DFT results

With r2SCAN, we obtain for a chlorine interstitial defect in NbC (Fm-3m) (competing low-energy geometry, Cl_C plus the kicked-out C in an off-lattice position, Cl coordination: 6 Nb + 7 C, d(Cl–nearest ideal C site) = 0.12 Å) a shortest Cl-Nb interatomic distance of 2.46 angstrom and a shortest Cl-C interatomic distance of 2.50 angstrom.